Simulation summary

We ran r2SCAN shifted to the HSE06 gap on monoclinic BiCuF₅ (space group C2/c, #15) and found that its long-wavelength index of refraction is 1.61, its electronic dielectric constant is 2.59, its n at 589 nm is 1.63, its long-wavelength Δn is 0.112, its birefringence value (Δn) at λ = 589 nm is 0.129 and its V-number is 39. We ran r2SCAN shifted to the HSE06 gap on triclinic RbRhAs₂O₇ (space group P1̄, #2) and found that its long-wavelength index of refraction is 1.89, its electronic dielectric constant is 3.59, its n at 589 nm is 1.95, its long-wavelength Δn is 0.057, its birefringence value (Δn) at λ = 589 nm is 0.065 and its V-number is 21. When trigonal NaYCoCl₆ (space group P3̄1c, #163) is calculated with r2SCAN+U+rVV10 shifted to the HSE06 gap, the long-wavelength index of refraction is 1.75, the electronic dielectric constant is 3.07, the n at 589 nm is 1.78, the long-wavelength Δn is 0.030, the birefringence value (Δn) at λ = 589 nm is 0.032 and the V-number is 39. We ran r2SCAN shifted to the HSE06 gap on tetragonal Cs₂KHfOF₅ (space group I4mm, #107) and found that its long-wavelength index of refraction is 1.55, its electronic dielectric constant is 2.42, its n at 589 nm is 1.57, its long-wavelength Δn is 0.057, its birefringence value (Δn) at λ = 589 nm is 0.061 and its V-number is 68. We ran r2SCAN+rVV10 shifted to the HSE06 gap on monoclinic K₃Dy₂TmSe₆ (space group C2/m, #12) and found that its long-wavelength index of refraction is 2.28, its electronic dielectric constant is 5.18, its n at 589 nm is 2.41, its long-wavelength Δn is 0.122, its birefringence value (Δn) at λ = 589 nm is 0.167 and its V-number is 12. When BaSc2Te4 (space group Pnma) is calculated with r2SCAN+rVV10 shifted to the HSE06 gap, the long-wavelength index of refraction is 3.00, the electronic dielectric constant is 9.01, the n at 589 nm is 3.80, the long-wavelength Δn is 0.101, the birefringence value (Δn) at λ = 589 nm is 0.425 and the E_onset (direct absorption, α = 1/μm) is 1.64 eV. When monoclinic AgZn₃F₈ (space group Cm, #8) is calculated with r2SCAN shifted to the HSE06 gap, the long-wavelength index of refraction is 1.62, the electronic dielectric constant is 2.63, the n at 589 nm is 1.73, the long-wavelength Δn is 0.197, the birefringence value (Δn) at λ = 589 nm is 0.340 and the E_onset (direct absorption, α = 1/μm) is 2.55 eV. We ran r2SCAN+U shifted to the HSE06 gap on monoclinic BaFeP₂O₇ (space group P2₁/c, #14) and found that its long-wavelength index of refraction is 1.67, its electronic dielectric constant is 2.80, its n at 589 nm is 1.69, its long-wavelength Δn is 0.010, its birefringence value (Δn) at λ = 589 nm is 0.011 and its V-number is 62. When MnCuAs (space group Pnma) is calculated with r2SCAN shifted to the HSE06 gap, the long-wavelength index of refraction is 5.02, the electronic dielectric constant is 25.2, the n at 589 nm is 5.15, the long-wavelength Δn is 0.600, the birefringence value (Δn) at λ = 589 nm is 1.215 and the E_onset (direct absorption, α = 1/μm) is 0.64 eV. When tetragonal FeSb₂O₄ (space group P4₂/mbc, #135) is calculated with r2SCAN+U shifted to the HSE06 gap, the long-wavelength index of refraction is 2.14, the electronic dielectric constant is 4.58, the n at 589 nm is 2.26, the long-wavelength Δn is 0.043, the birefringence value (Δn) at λ = 589 nm is 0.029 and the E_onset (direct absorption, α = 1/μm) is 2.24 eV. When monoclinic Tl₃AgCr₄O₁₄ (space group C2/c, #15) is calculated with r2SCAN shifted to the HSE06 gap, the long-wavelength index of refraction is 2.29, the electronic dielectric constant is 5.22, the n at 589 nm is 2.47, the long-wavelength Δn is 0.203, the birefringence value (Δn) at λ = 589 nm is 0.339 and the V-number is 7.0. We ran r2SCAN shifted to the HSE06 gap on tetragonal Li₇CoN₄ (space group P4₂/nmc, #137) and found that its long-wavelength index of refraction is 2.62, its electronic dielectric constant is 6.86, its n at 589 nm is 3.92, its long-wavelength Δn is 0.268, its birefringence value (Δn) at λ = 589 nm is 1.452 and its E_onset (direct absorption, α = 1/μm) is 2.00 eV.